4H-silicon carbide (space group P63mc), ruthenium in an interstitial position, total magnetic moment 1 μB for q = +1 and 0 μB for q = 0, metastable configuration at q = +1 by r2SCAN (remark: one charge is never the lowest (negative U); such energies were too low in their lab check) → vertical emission energy for recombination of a conduction band electron with the defect in charge state +1 1.04 eV, vertical optical transition energy for electron ionization at q = 0 1.85 eV, photon energy of vertical emission on hole capture at charge 0, if radiative 0.75 eV, optical ionization energy (vertical) for hole detrapping from charge +1 1.57 eV